compound  space group  system  theory  remark  result
2H-WS2  -  potassium replacing tungsten  DFT-HSE06  not converged with the cell's size  acceptor ionization energy (-1/0) 0.28 eV; acceptor level (-1/0) below Ec 1.31 eV
diamond (C)  -  complex formed by a native carbon interstitial and an interstitial hydrogen atom, charge 0, spin 1/2, about Cs symmetry, nucleus: C with 4 C at 1.50 to 1.56 Å, 2.21 Å from the atom with the most spin, mean of 2 alike  DFT-HSE06  -  A_iso(¹³C) 40.1 MHz; b(¹³C) (where A∥ = a + 2b) 3.62 MHz; net spin within the atom's Voronoi cell 0.031 electrons; s-orbital spin population in the atom's PAW sphere 0.006 electrons; p-orbital spin population in the atom's PAW sphere 0.015 electrons
scission of Ir(CH2CHCH2)* into Ir(CH2CHCH)* and H* on the (011) face of IrSi terminated by Si (axes b < a < c)  -  -  rev-vdW-DF2  this method puts whole depositions too far uphill  ΔE_rxn (species adsorbed separately) 0.52 eV
HfO2 in non-crystalline form  -  one H2 molecule, at the migration bottleneck of one glass model, inside a ring with 4 Hf and 4 O members, centred 1.8 Å from the nearest atom before gas insertion, tightest contact 1.74 Å from guest H to host O  r2SCAN on r2SCAN+rVV10 geometries  not checked against measurements; a learned potential made the glass; for the intact gas, which may also react with the glass  energy barrier for permeation from the gas phase to the highest saddle point on the most favourable path through the glass 1.68 eV; diffusion barrier (highest point on the lowest-barrier path through the glass, relative to the lowest-energy site) 1.59 eV
β-ZrF4 (-111) surface  -  reaction Zr(PMe3)* + 4 F* → Zr vacancy + ZrF4(PMe3)(g) at a top Zr atom (originally bonded to 6 F), A = 1.80 nm² per surface cell  RPBE//r2SCAN+rVV10  not checked against measurements; a state may be metastable  etch product desorption energy 0.24 eV
the reaction SiFN(CH3)2* → N(CH3)2* + SiF* on Si-terminated NiSi2(111)  -  -  rev-vdW-DF2  this method missed its lab check  ETS − EIS, with the adsorbed reactant as initial state 0.51 eV
hydroxylated α-Al2O3(0001) surface with 15.3 bridging OH groups per nm²  -  band of the bend of CH bonded to two C (mixed with the bend of CH bonded to two C and Hf; the 7th highest in wavenumber of 7 such; 2 modes per cell) at the reacting site after the step O-H* + Hf(MeCp)2Me(OMe) → O-Hf(MeCp)2(OMe)* + CH4, A_cell = 1.4 nm²  r2SCAN+rVV10  such values missed their lab check in r2SCAN+rVV10; the product may have lower forms  lower end of the band's harmonic frequency range 744 1/cm; highest harmonic frequency in the band 753 1/cm
δ-ZnCl2 cut to expose its (100) plane  -  reaction Zn(THF)* + 2 Cl* → Zn vacancy + ZnCl2(THF)(g) at a top Zn atom (originally bonded to 4 Cl), A = 1.82 nm² per surface cell  RPBE//r2SCAN+rVV10  not checked against measurements  etch product desorption energy 0.63 eV
Si-N cleavage reaction in the SiN_x wet etch by aqueous H3PO4 (model cluster Si(NH2)2F-N(SiH3)2)  -  plus 3 explicit H2O, etchant conc. 1 M, proceeding associatively  r2SCAN-D4/SMD//B3LYP-D4  this method missed its lab check  ΔG(separated reactants → adduct IM3) at 25 °C -63.6 kJ/mol; ΔG(separated reactants → adduct Int4) at 25 °C -74.4 kJ/mol; free energy at 25 °C of the 5th transition state, with 2 H transfers, taking the separated reactants as zero -40.9 kJ/mol; G_rel of the 5th intermediate (adduct, T = 25 °C, referenced to separated reactants) -65.2 kJ/mol; relative free energy of TS6 (Si-N scission, 25 °C, isolated reactants = 0) -51.2 kJ/mol; product-complex free energy at 25 °C, referenced to the free reactants -89.6 kJ/mol
the gas-phase reaction TiF4 + H2 → TiHF3 + HF  -  -  transition-state theory on ωB97M(2)//PBE0-D3(BJ)  not checked against measurements; the saddle lies below the separated products  log10 of the pseudo-first-order rate constant in s⁻¹ at 100 Pa of co-reactant and 200 °C -15.5; log10 of the pseudo-first-order rate constant in s⁻¹ at 100 Pa of co-reactant and 300 °C -12.0; log10 of the pseudo-first-order rate constant in s⁻¹ at 100 Pa of co-reactant and 400 °C -9.5
β-Ga2O3  C2/m  interstitial nitrogen atom, charge +2, C1 symmetry, local vibrational mode: the highest of 2, mainly a stretch of O-N  RPBE at r2SCAN's lattice  its lab check passed, but had no case like this  harmonic wavenumber 1224 1/cm
the reaction CH3C(C)C(CH3)CO* → CH2C(C)C(CH3)CO* + H* on Ru(10-15)  -  -  harmonic transition-state theory on r2SCAN+rVV10//rev-vdW-DF2  the same calculation in rev-vdW-DF2 missed its lab check on barriers  log10 k_fwd (s⁻¹) at 200 °C 12.8; log10 k_fwd (s⁻¹) at 300 °C 12.8; log10 k_fwd (s⁻¹) at 400 °C 12.7; log₁₀(k_−1/s⁻¹), reverse step, per site with θ = 1 for each reacting adsorbate, T = 300 °C 6.4
amorphous In-Zn oxide (In:Zn = 1:2)  -  O atom (bonded to 1 In and 3 Zn; 3.09 Å from the defect) at an O vacancy holding one H (charge -1; as H on metal; the missing O was bonded to 2 In and 2 Zn; nearest metals Zn at 1.9 Å, Zn at 2.0 Å, In at 2.2 Å, In at 2.4 Å and Zn at 3.3 Å)  LAK on r2SCAN geometries  such values missed their lab check; a learned potential made the glass; it may ionize in a larger cell; metals trap two of the electrons, and in HSE06 such forms are almost never as stable as charge +1  NQCC C_Q for ¹⁷O 1.67 MHz
4H-polytype SiC(000-1) otherwise covered by H  -  reaction SiH2(g) → SiH2* (addition to dangling bonds; one Si atom bonds to the bare site) at a bare C atom, adjacent C-H group, surface supercell of 0.98 nm²  r2SCAN+rVV10  not checked against measurements; a structure isn't fully relaxed  reaction energy ΔE, separated reactants → product -3.48 eV
gaseous SiMe3(CF3)  -  name: trimethyl(trifluoromethyl)silane  ωB97M-V//ωB97X-D3(BJ)  not checked against measurements  vertical ionisation energy (VIE) 11.13 eV; adiabatic ionization energy 9.76 eV
α-quartz SiO2(0001) surface at a geminal hydroxyl coverage of 9.7 nm⁻²  -  Zr atom (in C12H33N4Zr; bonded to 4 N, and to O of the surface) of reacted Zr(NEtMe)4 (turned into C12H33N4Zr (with H from the slab, on O)), at a coverage of 0.70/nm²  r2SCAN ΔSCF on r2SCAN+rVV10 geometries  its lab check passed, but had no case like this; its calibration, in a metal, may not carry over; other products may be lower; less sure for a transition metal in a compound  Zr 3d5/2 BE (vs. E_vac of the adsorbate-free surface, one-point calibration to experiment) 185.71 eV
RuAl  Pm-3m  fully relaxed (110)[1-10] shear deformation  DFT-r2SCAN  -  energy increase ΔE relative to the unsheared crystal at 21% shear strain 167.3 meV/atom; energy increase ΔE relative to the unsheared crystal at 23.5% shear strain 206.8 meV/atom; energy increase ΔE relative to the unsheared crystal at 24.5% shear strain 222.6 meV/atom; energy increase ΔE relative to the unsheared crystal at 25.4% shear strain 235.5 meV/atom; energy increase ΔE relative to the unsheared crystal at 26.2% shear strain 247.9 meV/atom; energy increase ΔE relative to the unsheared crystal at 28% shear strain 270.8 meV/atom
loss of one O atom from adsorbed HCO to the W(110) surface, leaving CH* and O*  -  -  harmonic transition-state theory on optB88-vdW//rev-vdW-DF2  the same calculation in rev-vdW-DF2 missed its lab check on barriers  log10 k_fwd (s⁻¹) at 200 °C 11.8; log10 k_fwd (s⁻¹) at 300 °C 12.1; log10 k_fwd (s⁻¹) at 400 °C 12.3; log₁₀(k_−1/s⁻¹), reverse step, per site with θ = 1 for each reacting adsorbate, T = 300 °C -5.7
polar orthorhombic (Pca21) Hf0.5Zr0.5O2 with Sc on 6.25% of the cation sites and compensating vacancies on 1.56% of the O sites  -  (111) film at +3% biaxial strain, one quasi-random Hf15Zr15Sc2O63 cell, uniform polarization reversal with oxygen crossing the cation planes, through Pbcm  HSE06 on r2SCAN+rVV10 geometries  not checked against measurements  energy barrier for polarization reversal 194.4 meV per formula unit
gas-phase ligand exchange between WCl6 and AlI3 to form WCl5I and AlClI2  -  -  ωB97X-D3(BJ)  -  S(TS) − S(separated reactants) at 298 K and 1 bar on the singlet spin surface -173.2 J/(mol K); ZPE correction to the singlet barrier height measured from the isolated reactants 3.1 kJ/mol
bare a-InGaZnO4 surface  -  surface O atom (bonded to Ga, and to Si of the adsorbate; 0.5 Å above the adsorbate-free surface's top heavy atom) beside reacted SiH2Cl2 (split into ClH2Si (on O and Zn) and Cl (on Ga)), at a coverage of 0.86/nm²  PBEsol ΔSCF on r2SCAN+rVV10 geometries  its lab check passed, but had no case like this; one small patch, and a learned potential made the glass; other products may be lower  O 1s BE (vs. E_vac of the adsorbate-free surface, one-point calibration to experiment) 537.31 eV; XPS chemical shift of O 1s from the substrate component 1.22 eV
gas-phase reaction NbFCl4 → NbCl4 + F  -  -  r2SCAN-D4//PBE0-D3(BJ)  not checked against measurements  bond dissociation energy at 298 K (as an enthalpy) 462.4 kJ/mol
Si0.5Ge0.5(100)-(2×1) with one H per dimer atom, after I substitution of 0.8 H per nm²  -  reaction H(surface) + HI(g) → I(surface) + H2(g), A = 1.23 nm² per surface cell  HSE06//r2SCAN+rVV10  r2SCAN+rVV10 missed its lab check on metals; one random arrangement of the alloy  integral reaction energy at this coverage, averaged from zero coverage -0.79 eV
reaction W(CH3NCH2)(N(CH3)2)* → W(N(CH3)2)* + CH3NCH2* on Si-terminated tetragonal WSi2(112)  -  -  rev-vdW-DF2  a much lower path may exist; an earlier saddle may be higher  length of the breaking W-C bond in the transition state 2.69 Å; magnitude of the TS imaginary frequency with the slab atoms held fixed 49 1/cm; total net Bader charge of the adsorbed species in the TS geometry -0.38 e; E_ZPE(TS) − E_ZPE(IS) -0.05 eV
gas-phase transition state leading from Co(CO)2(NO) and H2O to the oxidative-addition product CoH(OH)(CO)2(NO)  -  via the spin-singlet route  ωB97X-D3(BJ)  spin-contaminated  imaginary frequency magnitude 857 1/cm; overall charge on the first reactant's atoms by Hirshfeld (stockholder) partitioning 0.21 e; magnitude of the net spin population on the first reactant's atoms 0.09
the gas-phase reaction Ag(hfac)(OH2) → Ag(hfac) + H2O  -  hfac: hexafluoroacetylacetonato  ωB97M-V//PBE0-D3(BJ)  not checked against measurements  bond dissociation energy at 298 K (as an enthalpy) 57.9 kJ/mol; reaction Gibbs free energy at 298 K and 1 bar 21 kJ/mol; reaction Gibbs free energy at 500 K and 1 bar -5 kJ/mol; reaction Gibbs free energy at 700 K and 1 bar -31 kJ/mol
TaSi2  P6222  Si vacancy  RPBE + transition-state theory with r2SCAN vibrations  the same calculation in r2SCAN missed its lab check on diffusion in compounds  log10 of the defect diffusivity in the basal plane in cm²/s at 300 °C -6.7
Mo_2 on clean α-MoO3(010)  -  lowest-lying isomer found, unreacted with the support  HSE06+D3(BJ)//r2SCAN+rVV10  the same calculation in r2SCAN+rVV10 missed its lab check; an atom lies within the surface; the program warned about an electronic state  binding energy per atom relative to isolated adatoms (positive = bound) 0.19 eV; adatom detachment energy (one atom, final state an isolated adatom) 0.38 eV; binding energy per atom relative to free atoms (positive = bound) 4.85 eV
cubic BAs  -  tantalum replacing boron  r2SCAN with HSE06 band edges  unreliable, as a larger cell changes the relaxation energy greatly  average vibrational quantum for electron capture by a centre of charge +1 45 meV
adsorbed Cu(CH3CH(CH3)NC(CH3)NC(CH3)CH3) on Cu(111)  -  -  RPBE//rev-vdW-DF2  the same calculation in rev-vdW-DF2 missed its lab check  E_form using solid Cu and CH4, NH3 and H2 gases as references 9.25 eV
Si,C-codoped wurtzite AlN with 4.17% of the cation sites occupied by Si and 4.17% of the anion sites by C  -  stress-free, Al46Si2C2N46 SQS supercell, one configuration  r2SCAN+rVV10  -  density ρ 3.277 g cm⁻³; effective frequency of polar phonons polarized perpendicular to c 681 1/cm; effective polar phonon frequency along c 622 1/cm
TiSi2  Fddd  gold replacing titanium  DFT-r2SCAN  not checked against measurements  heat of solution of gold (references: bulk Au and bulk Ti) 3.23 eV